Cs$_4$Na$_2$BiP [P-6m2, no. 187] / r²SCAN + spin-orbit coupling / spin splitting of the valence band: 0.00 meV / spin-splitting energy ΔE (CB): 0.00 meV